DFT results

| crystal | symmetry | functional | result |
|---|---|---|---|
| InSnPN4 | No. 82 | hybrid DFT (HSE06) | calculated least direct gap 3.55 eV |
| Sc2SeS2 | No. 70 | r2SCAN+rVV10 | net moment 0.00 μB per atom |
| Ba3MoB2O9 | No. 8 | DFT (r2SCAN) | volume 14.2 Å³ per atom |
| Mg2BeN2 | Ibam | DFT (r2SCAN) | calculated least direct gap 3.84 eV |